hexagonal BaZnGe [P6₃/mmc, no. 194], (11-24) surface plane by r2SCAN => electron work function 2.98 eV
orthorhombic CrFe₂P₃ [Pnma, no. 62], (010) surface plane by r2SCAN => electron work function 5.32 eV
orthorhombic La₂Ni₂In [Pbam, no. 55], (041) surface plane, non-spin-polarized by r2SCAN => electron work function 2.98 eV
Co3NiAlSi3 [P21], (10-1) surface, no spin by r2SCAN => electron work function 4.84 eV
hexagonal Sc₃Pt₂In₃ [P-62m, no. 189], (10-10) surface plane by r2SCAN => electron work function 4.01 eV
tetragonal pentavanadium trisilicide (V₅Si₃) [I4/mcm, no. 140], (100) surface plane by r2SCAN => electron work function 3.56 eV
tetragonal CrRu₄Ga₂Al [I4/mmm, no. 139], (100) surface plane by r2SCAN => electron work function 4.73 eV
HfCuSi [Pnma], (210) surface by r2SCAN => electron work function 4.33 eV
cubic HfCo₂Be [Fm-3m, no. 225], (210) surface plane by r2SCAN => electron work function 3.95 eV
monoclinic V₄Rh [C2/m, no. 12], (111) surface plane by r2SCAN => electron work function 4.82 eV
cubic MgMn₂Zn [Fm-3m, no. 225], (311) surface plane by r2SCAN => electron work function 3.68 eV
cubic CoIr₇ [Fm-3m, no. 225], (110) surface plane by r2SCAN => electron work function 4.97 eV
W3Al [Pm-3n], (211) surface by r2SCAN => electron work function 4.45 eV
cubic Nb₃Pd [Pm-3n, no. 223], (111) surface plane by r2SCAN => electron work function 3.82 eV
monoclinic Ba₃Sn₄Ge₂ [C2/m, no. 12], (20-1) surface plane by r2SCAN => electron work function 3.35 eV
monoclinic TcNiSi₂ [P2₁, no. 4], (101) surface plane, non-spin-polarized by r2SCAN => electron work function 4.97 eV
rhombohedral Ca₂Ni₇ [R-3m, no. 166], (0001) surface plane by r2SCAN => electron work function 2.74 eV
trigonal Ni₂Cu₃ [P-3m1, no. 164], (01-12) surface plane by r2SCAN => electron work function 4.78 eV
Fe3Co4 [C2/m], (11-2) surface by r2SCAN => electron work function 4.87 eV
hexagonal Ca₅P₃ [P6₃/mcm, no. 193], (11-21) surface plane by r²SCAN+rVV10 => electron work function 2.54 eV
Nb6NiCu [Pm-3], (210) surface by r2SCAN => electron work function 4.07 eV
orthorhombic SnGe [Pmma, no. 51], (001) surface plane by r2SCAN => electron work function 4.36 eV
orthorhombic CrTh₂N₃ [Immm, no. 71], (110) surface plane by PBEsol => electron work function 2.92 eV
orthorhombic BaCaNi₃Ge₂ [Pmma, no. 51], (100) surface plane, non-spin-polarized by r2SCAN => electron work function 3.49 eV
monoclinic TcNi₂B₂ [C2/m, no. 12], (31-2) surface plane, non-spin-polarized by r2SCAN => electron work function 5.13 eV
KBiRe2O6 [Pmn21], (210) surface by r²SCAN+rVV10 => electron work function 4.04 eV
hexagonal Lu₂Fe₃Ru [P6₃/mmc, no. 194], (0001) surface plane by r2SCAN => electron work function 3.32 eV
monoclinic Fe₆SiB [P2₁/m, no. 11], (011) surface plane by r2SCAN => electron work function 4.32 eV
orthorhombic Ca₂NiSi₃ [Fmmm, no. 69], (012) surface plane, non-spin-polarized by r2SCAN => electron work function 3.78 eV
HfWSi [Pnma], (001) surface by r2SCAN => electron work function 4.35 eV
monoclinic Ca₆Mg₃Al [P2₁/m, no. 11], (113) surface plane by r2SCAN => electron work function 3.20 eV
orthorhombic NbNiSi [Cmcm, no. 63], (130) surface plane by r2SCAN => electron work function 4.49 eV